At the rev-vdW-DF2 level, atomic F on the stepped Rh(211) surface (the most weakly bound atom of an adsorbed layer of 5.6 F atoms/nm² (4 per cell), with the others left on the surface, most stable site) shows a frozen-host frequency of the lowest-lying of the three vibrational modes of the fluorine atom of 119 cm⁻¹, a F local vibrational mode (LVM) frequency, middle of three, host frozen of 171 cm⁻¹ and a vibrational wavenumber of F in the frozen host (highest of its three modes) of 365 cm⁻¹.
At the rev-vdW-DF2 level, subsurface interstitial F under the Si-terminated hexagonal MoSi2(10-11) surface (the most weakly bound atom of an adsorbed layer of 5.6 F atoms/nm² (4 per cell), with the others left on the surface, most stable site up to 2.15 Å deep) (remark: metastable, as a structure with a displaced host atom lies lower) shows a frozen-host frequency of the lowest-lying of the three vibrational modes of the fluorine atom of 209 cm⁻¹, a F local vibrational mode (LVM) frequency, middle of three, host frozen of 347 cm⁻¹ and a vibrational wavenumber of F in the frozen host (highest of its three modes) of 526 cm⁻¹.